DFT results

MgBeSi2P4 (space group I-4) was studied in r²SCAN, where its shear modulus equals 52 GPa and its Young's modulus equals 130 GPa.
Cs2GeO3 (cesium metagermanate) (space group C2/m) (temperature: 300) was studied in Boltzmann equation in the hybrid HSE06, where its mean width of the phonons, as a share of their frequency, at 300 K by the Boltzmann equation in HSE06 equals 13.34 %.